Q: What does a photodiode's simulation (drift-diffusion, with HSE06's gap and AMSET on r2SCAN's bands) give for HgZn5Se3S3 (Pmm2) (wavelength: 405, thickness: 500, diameter: 20, bias: 1.2, gap: HSE06, bands: semilocal)?
A: The quantum efficiency at 405 nm is 99 % and the saturation current density is 5537.8 A/cm².